Calculated properties

Compound  Space group  Case  Functional  Remark  Electron affinity χ from a semilocal functional [eV]  Ionization potential (semilocal DFT) [eV]  measured
(010)-oriented KNa2BiO4 surface  P2/c  -  r2SCAN+rVV10  -  2.83  4.37  -
(010)-oriented Li2HgCl4 surface  Cmmm  -  r2SCAN+rVV10  about 0.6 eV less on a face of like energy  4.20  6.98  -
(110)-oriented NiNb2O6 surface  P4_2/mnm  -  r2SCAN+U+rVV10  about 0.8 eV less on a face of like energy; the crystal distorts in a learned potential  5.06  7.72  -
(061)-oriented CsLiAl4Sb2Te4 surface  C2  -  r2SCAN+rVV10  a learned potential puts a cut that couldn't be used 0.11 J/m² lower  3.37  4.91  -
(22-1)-oriented GaMoO3 surface  C2/c  -  r2SCAN+U  about 1.3 eV less on a face of like energy  3.56  5.77  -
(10-10)-oriented Cs8Li5Cu3Te8 surface  P-6m2  -  r2SCAN+rVV10  from the mean of two faces 0.3 eV apart  1.15  2.65  -
(101)-oriented Y4MnS7 surface  Cm  -  r2SCAN+rVV10  -  5.22  6.27  -
(211)-oriented CsCl-type TlCl surface  -  -  r2SCAN+rVV10  about 0.9 eV less on a face of like energy; the crystal distorts in a learned potential  3.46  5.82  -
(100)-oriented Rb2K4Mg3Si3Te6Se6 surface  P-42_1m  -  r2SCAN+rVV10  -  3.76  5.57  -
YBi15O24  Pm  (011) surface  r2SCAN+rVV10  from the mean of two faces 0.5 eV apart; a learned potential puts a cut that couldn't be used 0.16 J/m² lower; the crystal distorts in a learned potential  4.09  5.93  -
(131)-oriented Na3Pr2YO6 surface  C2/m  -  r2SCAN+rVV10  4f levels left out  0.19  4.76  -
Zn2SiO4  I-42d  (110) surface  r2SCAN+rVV10  about 1.3 eV less on a face of like energy  4.76  8.14  -
(010)-oriented wolframite NiWO4 surface  -  -  r2SCAN+U  -  3.80  6.95  -
(010)-oriented SnTeO4F2 surface  P2/c  -  r2SCAN+rVV10  -  7.57  9.69  -
(110)-oriented B2 SrO surface  -  -  r2SCAN+rVV10  a learned potential puts a cut that couldn't be used 0.70 J/m² lower; the crystal distorts in a learned potential  0.29  3.57  SrO (Fm-3m): electron affinity = 1 eV
K4Na4Tl3InAl4F24  P-42m  (110) surface  r2SCAN+rVV10  about 1.3 eV less on a face of like energy  1.18  6.01  -